tetragonal BaAgO2 (space group P4/mmm, no. 123) | r2SCAN meta-GGA (remark: the magnetic order is undecided) | largest atomic moment: 0.10 μB | magnetisation: 0.02 T | size of the spin polarisation at Fermi level: 75 % | lead of parallel spins over the best other order: 3 meV per magnetic atom
monoclinic Cs3Fe5O12 (space group Pm, no. 6) | r2SCAN+U | largest atomic moment: 3.98 μB | magnetisation: 0.00 T | lead of parallel spins over the best other order: -21 meV per magnetic atom
triclinic CeBe3Ta4O12 (space group P-1, no. 2) | r2SCAN+U (remark: the magnetic order is undecided) | largest atomic moment: 1.05 μB | magnetisation: 0.00 T | size of the spin polarisation at Fermi level: 0.0 % | lead of parallel spins over the best other order: -2.5 meV per magnetic atom
trigonal GdAl3Ge (space group P3m1, no. 156) | r2SCAN meta-GGA | largest atomic moment: 7.11 μB | magnetisation: 0.00 T | size of the spin polarisation at Fermi level: 0.0 % | lead of parallel spins over the best other order: -3 meV per magnetic atom
cubic CaMn4Fe3O12 (space group Im-3, no. 204) | r2SCAN+U | largest atomic moment: 3.23 μB | magnetisation: 1.41 T | size of the spin polarisation at Fermi level: 100 % | lead of parallel spins over the best other order: 34 meV per magnetic atom
monoclinic CrMoF6 (space group P2_1/c, no. 14) | r2SCAN meta-GGA | largest atomic moment: 2.37 μB | magnetisation: 0.00 T | lead of parallel spins over the best other order: -17 meV per magnetic atom
hexagonal CrSi2N4 (space group P6_3/mmc, no. 194) | r2SCAN meta-GGA | largest atomic moment: 0.95 μB | magnetisation: 0.00 T | lead of parallel spins over the best other order: -45 meV per magnetic atom
monoclinic RbAgBr3 (space group P2_1/c, no. 14) | r2SCAN meta-GGA | largest atomic moment: 0.27 μB | magnetisation: 0.00 T | lead of parallel spins over the best other order: -24 meV per magnetic atom